At the r²SCAN level, triclinic Ga2SiO5 [P-1, No. 2] shows a lattice thermal conductivity along the most conductive direction at room temperature (BTE, r2SCAN) of 9.33 W/(m K). According to r²SCAN+rVV10, tetragonal MgBeSn2As4 [I-4, No. 82] has a lattice thermal conductivity along the most conductive direction at room temperature (BTE, r2SCAN) of 16.46 W/(m K).